r²SCAN run on DyRu2SiC (Cmcm) finished: worst-axis ρ_0λ = 24.0 ×10⁻¹⁶ Ω m²
r²SCAN run on Ti2IrAu2 (Cmmm, no. 65) finished: worst-axis ρ_0λ = 24.3 ×10⁻¹⁶ Ω m²
r²SCAN run on YCo4B (P6/mmm, no. 191) finished: worst-axis ρ_0λ = 17.3 ×10⁻¹⁶ Ω m², spin polarization of the current = 44 %
r²SCAN run on V6Mo5Ru (Immm) finished: worst-axis ρ_0λ = 8.90 ×10⁻¹⁶ Ω m²
r²SCAN run on Ag3AlSn (P2_1/m, no. 11) finished: worst-axis ρ_0λ = 20.0 ×10⁻¹⁶ Ω m²
r²SCAN run on Hf2Au2Al (Cmmm, no. 65) finished: worst-axis ρ_0λ = 23.0 ×10⁻¹⁶ Ω m²
r²SCAN run on Ag5In2Sn (I4/mmm, no. 139) finished: worst-axis ρ_0λ = 13.3 ×10⁻¹⁶ Ω m²
r²SCAN run on TcOs (P-6m2, no. 187) finished: worst-axis ρ_0λ = 6.19 ×10⁻¹⁶ Ω m²
r²SCAN run on Ti3Al (trititanium aluminide) (Pmmn, no. 59) finished: worst-axis ρ_0λ = 31.8 ×10⁻¹⁶ Ω m²
r2SCAN+rVV10 run on Y2ScZrSb2 (Immm, no. 71) finished: worst-axis ρ_0λ = 35.8 ×10⁻¹⁶ Ω m²
r²SCAN run on Sr8MgCu2 (C2/m) finished: worst-axis ρ_0λ = 45.1 ×10⁻¹⁶ Ω m²
r²SCAN run on Nb6MoFe (I4/mmm) finished: worst-axis ρ_0λ = 14.5 ×10⁻¹⁶ Ω m²